Simulation summary

At the r2SCAN+rVV10 level, TlTcBr6 (space group C2/m) shows a sizes of spin moments (with spin-orbit coupling, Tc) of 1.81 μB.
At the r2SCAN+rVV10 level, MnTaS4 (space group C2/m) shows a sizes of spin moments (with spin-orbit coupling, Mn) of 3.53 μB and a net spin moment (with spin-orbit coupling) of 3.84 μB per formula unit.